Calculated properties

We ran r2SCAN+rVV10 on the (10-14) surface of KYTe2 in R-3m and found that its γ_surf is 0.40 J m⁻².
We ran r²SCAN on a (1-11) slab of Y7MoSi8O28 in P1, triclinic and found that its γ_surf is 1.24 J m⁻².
We ran GGA-PBEsol on a (010) slab of Cs2NiPt3Ge4 in C222, orthorhombic (treated as non-magnetic) and found that its γ_surf is 0.31 J m⁻².
We ran r2SCAN+rVV10 on a (001) slab of CsThCuPo3 in Cmcm, orthorhombic and found that its γ_surf is 0.43 J m⁻².
When a (122) slab of Hg2Cd2Te3Se in Pmm2, orthorhombic is calculated with r2SCAN+rVV10, the γ_surf is 0.32 J m⁻².
When a (211) slab of Ga3Al4SbAs6 in C2, monoclinic is calculated with r²SCAN, the γ_surf is 0.76 J m⁻².
When a (100) slab of Ra3SiO in Pnma, orthorhombic is calculated with r2SCAN+rVV10, the γ_surf is 0.52 J m⁻².
We ran r2SCAN+rVV10 on a (110) slab of Cs2Rb2PdTe2Cl2 in Pbam, orthorhombic (differently terminated) (remark: may be polar) and found that its γ_surf is 0.45 J m⁻².
We ran r2SCAN+D4 on a (001) slab of Nb2Sb3S4 in P-1, triclinic and found that its γ_surf is 0.15 J m⁻².
We ran r²SCAN on a (11-1) slab of Ag10Si4O13 in P-1, triclinic and found that its γ_surf is 0.64 J m⁻².
We ran r2SCAN+rVV10 on a (010) slab of Sr16Ge3As2Te7 in P1, triclinic and found that its γ_surf is 0.62 J m⁻².
We ran r2SCAN+rVV10 on a (10-12) slab of Hf2S in P6_3/mmc, hexagonal and found that its γ_surf is 1.87 J m⁻².
When a (110) slab of Mg6Cd6Sn12BiP23 in P1, triclinic is calculated with r²SCAN, the γ_surf is 0.70 J m⁻².
When the (010) surface of TiTaB3 in Cmcm is calculated with GGA-PBEsol, the γ_surf is 4.03 J m⁻².
When a (311) slab of ordered Sn0.0625Ge0.5625Si0.375 in F-43m, cubic is calculated with r²SCAN (remark: may be polar), the γ_surf is 1.14 J m⁻².
When the (110) surface of AlIr2O6 in P42/mnm is calculated with r²SCAN, the γ_surf is 1.74 J m⁻².
We ran r²SCAN on a (11-20) slab of Ti2Co3Si in P6_3/mmc, hexagonal and found that its γ_surf is 2.65 J m⁻².
We ran r²SCAN on a (100) slab of ScHfN2 in I4_1/amd, tetragonal and found that its γ_surf is 1.62 J m⁻².
When a (40-3) slab of ZnZrSn5O13 in C2/m, monoclinic is calculated with r²SCAN (remark: may be polar), the γ_surf is 1.16 J m⁻².
When a (100) slab of OsPd11Au4Sn16 in C2/m, monoclinic is calculated with r²SCAN, the γ_surf is 0.92 J m⁻².
We ran r2SCAN+rVV10 on a (01-12) slab of Zr2Be17 in R-3m, rhombohedral and found that its γ_surf is 2.99 J m⁻².
When the (110) surface of InPaO4 in P2/c is calculated with r²SCAN, the γ_surf is 1.20 J m⁻².
We ran r²SCAN on a (4-3-11) slab of CsPb30Se30Br in R-3, rhombohedral and found that its γ_surf is 0.30 J m⁻².
When a (10-17) slab of NaFe(CO3)(SeO3) in R3, rhombohedral is calculated with r2SCAN+U+rVV10, the γ_surf is 0.46 J m⁻².